We ran PBEsol on Pb5Sb [R32] and found that its density is 10.91 g cm⁻³, its ⟨dNN⟩ is 3.438 Å, its cell parameter a is 5.967 Å, its unit-cell edge length c is 17.14 Å and its avg. NN distance at the Pb site (12 neighbors) is 3.464 Å.

We ran WC on BaPbO2 [P4/mmm] and found that its calculated Eg^dir is 0.678 eV.

We ran WC on NaCl-type lutetium bismuthide and found that its average volume per atom is 28.9 A^3/atom.

When ZrVS4 [P-3m1] is calculated with HSE06, the calculated band-gap energy is 0.00 eV.